Computed values

formula & case & functional & remark & result \\
\hline
clean Ru(0001) & reaction HfCl4 → HfCl3* + Cl* at a full inhibitor layer of 1,3-diisopropylimidazol-2-ylidene (bound by IiPr → C9H15N2* + ½ H2; 1.9 per nm²), 10 Pa gas pressure, 1.57 nm² cell & transition-state theory on rev-vdW-DF2//r2SCAN+rVV10 & not checked against measurements; an unconfirmed saddle; the inhibitors move aside, over an unknown barrier; with estimated vibrations & Arrhenius E$_a$ of the reaction from the adsorbed state at 250 °C 1.47 eV; log10 of the forward rate constant from the adsorbed state (s⁻¹) at 250 °C -2.2; log10 of the backward rate constant (s⁻¹) at 250 °C -2.0; log10 of the reaction probability per impingement at T = 250 °C -15.7 \\
a-HfO$_2$ with a surface OH coverage of 6.7 per nm² & reaction O-H* + HfCl4 → O-HfCl3* + HCl at a full inhibitor layer of dichlorodimethylsilane (bound by SiMe2Cl2 + H* → SiC2H6Cl* + HCl; 3.3 per nm²), less one molecule per cell,, 10 Pa gas pressure, 1.19 nm² cell & transition-state theory on ωB97M-V//r2SCAN+rVV10 & not checked against measurements; one patch of a glass that a learned potential made; with estimated vibrations & Arrhenius E$_a$ of the reaction from the adsorbed state at 250 °C 1.26 eV; log10 of the forward rate constant from the adsorbed state (s⁻¹) at 250 °C 1.0; log10 of the backward rate constant (s⁻¹) at 250 °C 8.9; log10 of the reaction probability per impingement at T = 250 °C -3.6 \\
amorphous Si$_3$N$_4$ with surface densities of 4.3 NH$_2$ and 4.3 NH per nm² & reaction [C8H17O3P]H* + HfCp(NMe2)3 → [C8H17O3P]Hf(C5H5)(NMe2)2* + HNMe2 (HfCp(NMe2)3 = (cyclopentadienyl)tris(dimethylamido)hafnium) at a full inhibitor layer of octylphosphonic acid (bound by OctPO3H2 + NH2* → PC8H18O3* + NH3; 4.3 per nm²), 10 Pa gas pressure, 1.16 nm² cell & transition-state theory on HSE06-D3(BJ)//r2SCAN+rVV10 & not checked against measurements; from a constrained structure, not a true saddle; its edge-sharing tetrahedra may be unusually reactive; one patch of a glass that a learned potential made; the slab has a lower form; with estimated vibrations & Arrhenius E$_a$ of the reaction from the adsorbed state at 250 °C 5.77 eV; log10 of the forward rate constant from the adsorbed state (s⁻¹) at 250 °C -44.6; log10 of the reaction probability per impingement at T = 250 °C -58.8 \\
clean Ir(111) & reaction HfCl4 → HfCl3* + Cl* at a full inhibitor layer of aniline (bound by aniline → aniline*; 1.3 per nm²), less one molecule per cell,, 10 Pa gas pressure, 1.59 nm² cell & transition-state theory on rev-vdW-DF2//r2SCAN+rVV10 & not checked against measurements; with estimated vibrations & Arrhenius E$_a$ of the reaction from the adsorbed state at 250 °C 0.53 eV; log10 of the forward rate constant from the adsorbed state (s⁻¹) at 250 °C 8.0; log10 of the backward rate constant (s⁻¹) at 250 °C 10.4; log10 of forward reaction events per site per second at 250 °C, disregarding the reverse reaction 4.1 \\
clean Cu(111) & reaction Cu(dmap)2 → Cu(dmap)* + dmap* (Cu(dmap)2 = bis(1-dimethylamino-2-propoxo)copper), 10 Pa gas pressure, 1.48 nm² cell & transition-state theory on optB88-vdW//r2SCAN+rVV10 & r2SCAN+rVV10 missed its lab check on sticking probabilities; a higher saddle may lie on the way; a lower, reacted state exists & Arrhenius E$_a$ of the reaction from the adsorbed state at 250 °C 0.56 eV; log10 of the forward rate constant from the adsorbed state (s⁻¹) at 250 °C 7.5; log10 of the backward rate constant (s⁻¹) at 250 °C 5.1; log10 of forward reaction events per site per second at 250 °C, disregarding the reverse reaction 4.1 \\
bare TiN(100) & reaction Mo(MeCp)(CO)2(NO) → O* + C8H7MoNO2* (Mo(MeCp)(CO)2(NO) = dicarbonyl(methylcyclopentadienyl)(nitrosyl)molybdenum) at a full inhibitor layer of aniline (bound by aniline → C6H6N* + ½ H2; 4.5 per nm²), 1.78 nm² cell, gas at 10 Pa & transition-state theory on optB88-vdW//r2SCAN+rVV10 & not checked against measurements; from a constrained structure, not a true saddle; its electronic state is in doubt; with estimated vibrations & Arrhenius E$_a$ of the reaction from the adsorbed state at 250 °C 3.54 eV; log10 of the forward rate constant from the adsorbed state (s⁻¹) at 250 °C -23.6 \\
amorphous MoO3 with 4.1 OH per nm² (a model of molybdenum's native oxide) & reaction O-H* + Ru(EtCp)2 → O-Ru(EtCp)* + EtCpH (Ru(EtCp)2 = bis(ethylcyclopentadienyl)ruthenium) at a full inhibitor layer of pyridine (bound by pyridine → C5H4N* + H*; 2.0 per nm²), less one molecule per cell,, 1.46 nm² cell, gas at 10 Pa & transition-state theory on HSE06-D3(BJ)//r2SCAN+rVV10 & not checked against measurements; a structure isn't fully relaxed; from a constrained structure, not a true saddle; one patch of a glass that a learned potential made; with estimated vibrations & Arrhenius E$_a$ of the reaction from the adsorbed state at 250 °C 1.30 eV; log10 of the forward rate constant from the adsorbed state (s⁻¹) at 250 °C 0.7; log10 of the reaction probability per impingement at T = 250 °C -13.5 \\
a-SiO$_2$ with a surface OH coverage of 4.1 per nm² & reaction C4H7O2* + H2 → nPrCOOH + H* at a full inhibitor layer of butanoic acid (bound by nPrCOOH + OH* → C4H7O2* + H2O; 3.4 per nm²), 10 Pa gas pressure, 1.45 nm² cell & transition-state theory on ωB97M-V//r2SCAN+rVV10 & r2SCAN+rVV10 missed its lab check on layers' densities and losses; a lower path may exist; one patch of a glass that a learned potential made; the saddle covers only part of the step; the slab has a lower form & Arrhenius E$_a$ of the reaction from the adsorbed state at 250 °C 1.69 eV; log10 of the forward rate constant from the adsorbed state (s⁻¹) at 250 °C -6.6; log10 of the backward rate constant (s⁻¹) at 250 °C 3.3; log10 of the reaction probability per impingement at T = 250 °C -19.0 \\